Compound	Space group	Case	Method	Remark	Activation energy for c-axis migration, measured from the lowest-lying metastable configuration on the path [eV]
Al3Y	P6_3/mmc	yttrium self-interstitial	r²SCAN	this method missed its lab check on diffusion in compounds; a lower path may exist	1.38